V substituting for Mo in WMoSe4 (C2/m) (1 in 4) was studied in PBE+D3(BJ), where its lattice constant a equals 25.90 Å, its lattice constant b equals 3.284 Å, its lattice constant c equals 5.688 Å, its mean distance from the doped site to its 6 nearest neighbours equals 2.481 Å and its change in volume per atom equals -0.647 %.
Within GGA-PBE, WSO$_{6}$ (R$\bar{3}$) is found to have a transverse speed of sound in a polycrystal of 4.722 km/s and an elastic Debye temperature of 706.2 K.
Within LDA, the beta-Si$_{3}$N$_{4}$(0001) surface (t$_{film}$ = 7.3 Å) is found to have a computed band gap of 1.87 eV. Experimentally, bulk Si3N4 (amorphous) has a band gap of 5.0 eV (approximate value).
The point defect As$_\text{O}$ (site 4 of 10) in LaYGeO$_{5}$ (Pc) (on 1 of 20 sublattice sites) was studied in GGA-PBE, where its net spin moment of the cell equals 1 μB and its largest spin moment on one atom equals 0.252 μB.
Within GGA-PBEsol, Al$_{2}$CS (P3m1) is found to have a volume of 15.4 Å³ per atom.
Within GGA-PBE, the bcc Fe(0 0 1) surface (Im$\bar{3}$m) (t$_{film}$ = 15.6 Å) is found to have a mean distance to the nearest neighbour of 2.447 Å, a distance between the film's outermost nuclei of 14.21 Å and a shortest distance between two atoms of 2.438 Å.
The neutral point defect V$_\text{Ga}$ (site 2 of 2) in Lu$_{3}$GaO$_{6}$ (R$\bar{3}$) (cell size N$_{atoms}$ = 40) was studied in r²SCAN, where its net spin moment of the cell equals 3 μB and its largest spin moment on one atom equals 0.269 μB.
TiIrSi$_{2}$ (Pmc2$_{1}$) was studied in GGA-PBEsol, where its volume equals 13.9 Å³ per atom.